First-principles data

Neutral S(i) in Na2In2SiS6 (space group Cc) (44-atom cell) was studied in HSE, where its largest shift of a host atom equals 0.626 Å. Neutral Ni(i) in Pt2Ni2Cu2Al9 (space group P3m1) (45-atom cell) was studied in r²SCAN, where its largest shift of a host atom equals 0.106 Å. Within r²SCAN, a neutral La interstitial in La2Ru3CoGa4 (space group P-4m2) (30-atom cell) (remark: doubtful) is found to have a largest shift of a host atom of 1.981 Å. Within GGA-PBEsol, neutral Ag(Se) (3-fold site) in a sheet of AgBSe2 (32-atom cell) (remark: doubtful: a reported test of magnetic order or of stability may not show what is said of it) is found to have a largest shift of a host atom of 0.929 Å. Within r²SCAN, neutral Hf(i) in Hf12TiAl3 (space group P4/mmm) (32-atom cell) is found to have a largest shift of a host atom of 2.764 Å. Within r²SCAN, a neutral O interstitial in WMo2Al (space group P42/mmc) (32-atom cell) is found to have a largest shift of a host atom of 0.299 Å. Within r²SCAN, a neutral H interstitial in Rb2NaAlH6 (space group Fm-3m) (40-atom cell) is found to have a largest shift of a host atom of 0.349 Å. Neutral H(i) in ZrAuZn2 (space group F-43m) (32-atom cell) was studied in r²SCAN, where its largest shift of a host atom equals 0.346 Å. Within r²SCAN, a neutral O interstitial in Y2ZnMnO6 (space group C2/m) (40-atom cell) is found to have a largest shift of a host atom of 0.241 Å. Neutral H(i) in HfSn3O8 (space group P2) (24-atom cell) was studied in r²SCAN, where its largest shift of a host atom equals 0.236 Å. Neutral H(i) in Ba5Bi2O2 (space group P4/mmm) (36-atom cell) was studied in r²SCAN, where its largest shift of a host atom equals 0.236 Å. Neutral Rb(i) in Rb3NiF7 (space group P4/mbm) (44-atom cell) was studied in r²SCAN, where its largest shift of a host atom equals 1.119 Å. Within r²SCAN, neutral Ar(i) in AgTlSnF6 (space group P312) (27-atom cell) is found to have a largest shift of a host atom of 0.508 Å. Within r²SCAN, a neutral P interstitial in YbP (space group Fm-3m) (32-atom cell) is found to have a largest shift of a host atom of 0.326 Å. Within GGA-PBEsol, neutral Gd(i) in BaGdCl5 (space group C2/c) (28-atom cell) is found to have a largest shift of a host atom of 1.466 Å. Within r²SCAN, neutral H(i) in Sc2Se (space group P-3m1) (27-atom cell) is found to have a largest shift of a host atom of 0.038 Å. Neutral Y(i) in Mg3Y3CuZnGa (space group P3) (27-atom cell) was studied in r²SCAN, where its largest shift of a host atom equals 2.310 Å. Neutral O(i) in Ir2ZnGa (space group P4/mmm) (32-atom cell) was studied in r²SCAN, where its largest shift of a host atom equals 0.312 Å. Neutral Ga(i) in La5Pd2Ga (space group Fmmm) (32-atom cell) was studied in r²SCAN, where its largest shift of a host atom equals 1.964 Å. A neutral Sb interstitial in In6AlSb7 (space group R3) (42-atom cell) was studied in r²SCAN, where its largest shift of a host atom equals 1.459 Å. Within r²SCAN, neutral La(i) in La2AgIr3Ge4 (space group C222) (30-atom cell) is found to have a largest shift of a host atom of 2.284 Å. Within r²SCAN, a neutral Cu interstitial in CuCo2Te4 (space group I41/amd) (28-atom cell) is found to have a largest shift of a host atom of 0.070 Å. Within r²SCAN, neutral He(i) in Sr3AuSn3 (space group P-1) (28-atom cell) is found to have a largest shift of a host atom of 0.064 Å. Neutral V(Ti) (14-fold site) in Ti6CoGa2 (space group P-62m) (27-atom cell) was studied in r²SCAN, where its largest shift of a host atom equals 0.189 Å. Within HSE, a neutral O vacancy (site 2 of 6) in BaLaZnNbO6 (space group P1) (40-atom cell) is found to have a largest shift of a host atom of 0.645 Å. A neutral F interstitial in Sn3Ge12Si (space group P3m1) (48-atom cell) was studied in r²SCAN, where its largest shift of a host atom equals 0.124 Å. Within r²SCAN, neutral Co(i) in HfCoAl2 (space group P4/mmm) (32-atom cell) is found to have a largest shift of a host atom of 0.646 Å. Within r²SCAN, neutral C(i) in LaPd2GaGe (space group P4/nmm) (30-atom cell) is found to have a largest shift of a host atom of 0.153 Å. Neutral F(i) in Sn6GeSi5 (space group Pm) (24-atom cell) was studied in r²SCAN, where its largest shift of a host atom equals 0.211 Å. Neutral B(i) in Zr3RuZn2 (space group P-3m1) (36-atom cell) was studied in r²SCAN, where its largest shift of a host atom equals 0.481 Å. Neutral Li(i) in Pb6SSe4Te (space group P1) (36-atom cell) was studied in GGA-PBEsol, where its largest shift of a host atom equals 0.384 Å. Neutral B(i) in PtNi5GeSi5 (space group Pm) (24-atom cell) was studied in r²SCAN, where its largest shift of a host atom equals 0.403 Å.